Calculated properties

[r2SCAN] MgHf₂Ti (space group P4/mmm) (remark: metallic, and in good metals electrons carry most of the heat): bulk over shear modulus = 1.85, longitudinal sound speed = 4.07 km/s, transverse sound speed = 2.28 km/s, mean sound speed = 2.54 km/s, Debye temperature = 274 K, minimum lattice thermal conductivity = 0.63 W/(m K)